formula & functional & remark & per-atom energy of added monolayer 2 with the unstrained bulk metal as zero [eV] \\
\hline
pseudomorphic Ru film on the bare cubic TaN(100) surface & r2SCAN+rVV10 & this method missed its lab check on wetting; depends on the slab's thickness, as the crystal is unstable; includes a change of the substrate itself; a soft, vacancy-free slab, unlike the real crystal & 0.60 \\